{"formula": "MnRhTe", "case": "(110) film, about 11 Å thick (on the ordered crystal's own axes), with Ni for the outermost Mn", "xc": "r²SCAN", "net magnetization [μB per atom]": 0.8}
{"formula": "LaMnRuP₂", "sg": "I-4m2", "case": "neutral La-site vacancy (V_La), supercell size: 25 atoms", "xc": "r2SCAN+SOC", "electronic density of states near the Fermi level (within about 0.4 eV) [states/eV per atom]": 0.716}
{"formula": "Fe₂Ir₅Ni₂", "sg": "C2/m", "xc": "PBEsol", "remark": "not the ground state", "net magnetization [μB per atom]": 0.6}
{"formula": "SnGeIn₄Te₈", "sg": "C2/m", "case": "two-dimensional structure, 2L", "xc": "HISS", "remark": "doubtful: the cells may differ in a second way, such as a distortion that only some of them made, so their differences needn't come from the stated change", "calculated band gap [eV]": 0.5}
{"formula": "(100) Sr₂Pd₂Ag surface", "sg": "P4/mbm", "case": "18.5-Å-thick slab", "xc": "r²SCAN", "E_surf [J/m^2]": 0.8}
{"formula": "TaNb₄Ge₃", "sg": "C2/c", "case": "neutral antisite Nb on the Ge sublattice (Nb_Ge) (next to 8 Nb and 2 Ta), 32-atom supercell, referenced to the pure elements", "xc": "r²SCAN", "formation energy E_f [eV]": 2.4}
{"formula": "ScHf₂Rh₄Zn", "sg": "R-3m", "xc": "MACE-MPA-0 (machine-learned potential)", "remark": "doubtful: the cell is unstable against strain in DFT", "G_Hill [GPa]": 41.61, "Hill-averaged Young's modulus [GPa]": 115.3, "C11 [GPa]": 249.1, "C12 [GPa]": 138.8, "C13 [GPa]": 113.5, "C33 [GPa]": 279.8}
{"formula": "Ba3Fe2InO9", "sg": "P-3m1", "case": "Mn substituting for Fe, 1 in 4", "xc": "PBEsol+DMFT", "maximum long-time d-shell magnetic moment in the paramagnetic phase [μ_B]": 3.405, "largest instantaneous d-shell magnetic moment [μ_B]": 3.611}
{"formula": "MgHgZn₂Se₄", "sg": "Cm", "case": "Ag on the Hg site (Ag_Hg), 1 out of 4", "xc": "r²SCAN", "energy of substitution [eV]": 0.9}
{"formula": "Sr₄TiCoO₈", "sg": "Cmmm", "xc": "HSE06", "calculated maximum gap around the Fermi energy [eV]": 2.400, "calculated highest occupied to lowest unoccupied eigenvalue gap [eV]": 2.400, "max. atomic spin moment ms [μ_B]": 0.997}
{"formula": "NiCu₇Zn₄", "sg": "P-1", "case": "neutral Zn-site vacancy (V_Zn) (site 2 of 2), 24-atom supercell, referenced to the pure elements", "xc": "r²SCAN", "formation energy E_f [eV]": 1.3}
{"formula": "CoIn2", "case": "(101) film, about 8 Å thick, with Ir for the outermost Co", "xc": "r²SCAN", "remark": "doubtful: the cells may be in different spin or electronic states, so their differences needn't come from the stated change", "work function Φ [eV]": 4.4}
{"formula": "Mg₂Cr₂O₇", "case": "film with its surfaces parallel to the (110) planes, about 15 Å thick, orientation given in the ordered crystal's axes, with selenium in place of the outermost oxygen", "xc": "PBEsol", "mean NN distance [Å]": 1.863, "thickness between the outermost atoms [Å]": 15.18, "distance from a substituted site to the nearest host atom in the film [Å]": 2.484}
{"formula": "(100) SrZnBiSb surface", "sg": "I4/mmm", "case": "11.2-Å-thick slab", "xc": "PBEsol+U", "remark": "doubtful: it includes the strain energy of another functional's geometry", "E_surf [J/m^2]": 0.7}
{"formula": "SnGeSi₄N₈", "sg": "I-4", "case": "neutral native Ge interstitial (Geᵢ), 28-atom supercell, referenced to the pure elements", "xc": "HSE06", "formation energy E_f [eV]": 7.6}
{"formula": "InAl₃B₄As₈", "sg": "Cm", "case": "Sb on the As site (Sb_As) (site 6 of 8), 1 out of 24", "xc": "LDA", "electronic density of states near the Fermi level (within about 0.4 eV) [states/eV per atom]": 0.093}